amorphous In-Ga-Zn oxide (In:Ga:Zn = 1:4:1), metal atom (of those within 4 Å) whose 1s level changes most at an O vacancy (charge +2)
functional: r2SCAN ΔSCF
remark: not checked against measurements; a learned potential made the glass; without the cell's charged background, about 0.2 eV higher per unit of positive charge; some sites include a lasting rearrangement of the glass
avg. ΔBE(Ga 2p) (6 Ga sites, vs. mean Ga BE of the defect-free film): 0.56 eV
minimum Ga 2p core-level binding-energy shift over 6 Ga sites (relative to the Ga mean in the defect-free film): 0.10 eV
Ga 2p core-level binding energy shift relative to the Ga average in the defect-free film (maximum over 6 sites where the atom is Ga): 0.89 eV